| Formula | System | Functional | Remark | Result |
|---|---|---|---|---|
| a free-standing (110) film of 8 cation layers cut from monoclinic (P21/c) ZrO2 | with 4 H2O taken up on each face per 39 Å² cell | r2SCAN+rVV10 | the same calculation in HSE06 missed its lab check; some molecules are loosely bound and turn easily; sensitive to the arrangement of H; the k-mesh can miss a band edge | mean bulk-based ionization potential (IP) of the top and bottom surfaces 6.80 eV |
| Pbcn HfO₂ (011) slab in vacuum (5 cation layers) | indices in the a, b, c = 4.9, 5.7, 5.2 Å setting, adsorbate-free | HSE06 on r2SCAN+rVV10 geometries | not checked against measurements; it may have no barrier to the lower form; only metastable; the k-mesh can miss a band edge | E_vac − E_VBM averaged over both surfaces 7.36 eV; mean electron affinity of the two faces 1.85 eV; calculated band-gap energy (counting any surface states) 5.50 eV |
| a free-standing (112) film of 6 cation layers cut from anatase (I41/amd) TiO2 | with 1 HCl taken up on each face per 29 Å² cell | HSE06 on r2SCAN+rVV10 geometries | not checked against measurements; sensitive to the arrangement of H; the k-mesh can miss a band edge | E_vac − E_VBM averaged over both surfaces 9.21 eV; mean electron affinity of the two faces 5.58 eV; calculated band-gap energy (counting any surface states) 3.63 eV |
| substrate-free Hf₀.₅Zr₀.₅O₂ film with a thickness of 6 cation layers, cut parallel to the (100) plane of the polar Pca21 crystal | polar axis c, Hf and Zr in alternate planes, with 1 × (3 O replaced by 2 N) on each face per 26 Å² cell | HSE06 on r2SCAN+rVV10 geometries | this method missed its lab check; the k-mesh can miss a band edge | ionisation energy I from bulk Ev at the surface with positive bound charge 8.65 eV; bulk-based ionization potential (IP) of the negative polar face 8.92 eV |
| freestanding (11-20)-oriented α-Al₂O₃ (corundum structure, R-3c) film 6 cation layers thick | indices in the a, b, c = 4.8, 4.8, 13.0 Å setting, adsorbate-free | one-shot HSE06 on r2SCAN+rVV10 orbitals and geometries | not checked against measurements; the k-mesh can miss a band edge | E_vac − E_VBM averaged over both surfaces 8.11 eV; mean electron affinity of the two faces 3.05 eV; calculated band-gap energy (counting any surface states) 5.07 eV |